First-principles data

At the harmonic transition-state theory on rev-vdW-DF2 level, HCHO* → HCO* + H* on Ir(111) precovered with 3.9 CH/nm² (in-plane cell area 1.03 nm²) (remark: this method missed its lab check on clean surfaces' barriers; the saddle is mainly another motion than the bond's breaking) shows a log10 of the forward rate constant in s⁻¹ at 200 °C of 11.7, a log10 of the forward rate constant in s⁻¹ at 300 °C of 11.9, a log10 of the forward rate constant in s⁻¹ at 400 °C of 12.0 and a log₁₀(k_−1/s⁻¹), reverse step, per site with θ = 1 for each reacting adsorbate, T = 300 °C of 5.7.
At the rev-vdW-DF2 level, the reaction of CuI* with H* forming Cu* and HI* on Cu(111) (remark: this method missed its lab check; probably too high; no saddle, and the path may rise further; the top lies below the separated reactants or products) shows a barrier along the proposed path, relative to the separately adsorbed reactants of 1.61 eV.
At the LDA level, oxygen-deficient ferroelectric o-phase ZrO2 (Pca2_1), uncompensated, O-site vacancy fraction 6.25% (uniform P → −P switching, O through the cation planes via Pbcm, unstressed Zr32O60 cell) (remark: not checked against measurements) shows a ferroelectric switching energy barrier of 67.7 meV per formula unit, a total energy change on polarization reversal with the dopant configuration frozen of 3.6 meV per formula unit and a spontaneous polarisation along c, taken as half the switched charge of 60.9 μC/cm².
At the r2SCAN level, a Ga atom (bonded to 4 O; 3.14 Å from the defect) at interstitial H (charge -1; as a hydroxyl; nearest metals In at 2.6 Å, Zn at 2.7 Å, In at 2.7 Å, Ga at 3.0 Å and Ga at 3.1 Å) in low-density a-InGaZnO4 (ρ = 4.75 g/cm³) (remark: not checked against measurements; a learned potential made the glass; metals trap two of the electrons, and in HSE06 such forms are almost never as stable as charge +1; without the cell's charged background, about 0.2 eV higher per unit of positive charge; with the core hole its sign may differ) shows a Ga 1s binding energy shift in the initial-state approximation, relative to the Ga mean in the pristine film of 0.10 eV and an initial-state gallium 1s core-electron binding energy minus that of the same atom without the defect of -0.01 eV.
At the ωB97X-D3(BJ) level, gaseous Ti(NH2) (name: amidotitanium) shows a distance between the titanium and nitrogen atoms of 1.932 Å.
At the r2SCAN-D4//ωB97X-D3(BJ) level, gaseous Mo(EtCp)(CO)2 (name: dicarbonyl(ethylcyclopentadienyl)molybdenum) (remark: not checked against measurements) shows a vertical electron affinity (VEA) of 1.37 eV, an adiabatic electron affinity of 1.63 eV and an anion vertical detachment energy of 1.89 eV.
According to r2SCAN+rVV10, a freestanding (100)-oriented antipolar Pbca HfO2 thin film with a thickness of 6 cation layers (+3% biaxially strained bare slab, indexed to a 10.0 × 5.2 × 5.0 Å cell) (remark: not checked against measurements) has an excess energy of the equally strained parent bulk over the zero-strain bulk monoclinic polymorph (P21/c) of 105.0 meV per cation.
According to PBEsol, the Σ17(223) symmetric tilt grain boundary with rotation axis [1-10] in bcc tantalum (remark: the same calculation in r2SCAN missed its lab check; may depend on the cell's size) has a grain boundary formation energy of 1.200 J m-2.
At the CCSD(T)//PBE0-D3(BJ) level, the gas-phase reaction Te(SiMe3)Cl → TeCl + SiMe3 (remark: spin-orbit coupling is treated only roughly) shows a BDE at 298 K of 278.8 kJ/mol.
At the RPBE//rev-vdW-DF2 level, Me-amd ligand loss from AlH(Me-amd)* to give AlH* and Me-amd* on the (111) surface of nickel (Me-amd: N,N'-dimethylacetamidinate) (remark: this method puts whole depositions too far uphill) shows a reaction energy with each species adsorbed separately of 0.01 eV.
At the RPBE on rescaled r2SCAN geometries level, F trapped at a vacancy of Mo in Mo3Si [Pm-3n] (F next to 3 Mo and 3 Si, including the vacancy's formation, F taken from F2 gas, removed Mo referred to the pure element) (remark: not checked against measurements) shows an energy of solution ΔE_sol (ZPE not included) of 1.22 eV and a solution energy including r2SCAN zero-point energy of 1.24 eV.
According to PBEsol, polar orthorhombic (Pca21) ZrO2 with Y on 12.5% of the cation sites, Ce on 6.25% of the cation sites and compensating vacancies on 3.12% of the O sites (stress-free, one quasi-random Zr26Y4Ce2O62 cell, single domain, axis 1 the long one and 3 along the polarization as counted from fluorite) (remark: not checked against measurements; the polar phase is strongly distorted) has a d33 of -0.7 pm/V, a d31 of 3.8 pm/V, a d32 of -2.2 pm/V, a d15 of 1.5 pm/V, a d24 of 17.5 pm/V and an effective piezoelectric coefficient d33,f of a clamped film along c of -0.47 pm/V.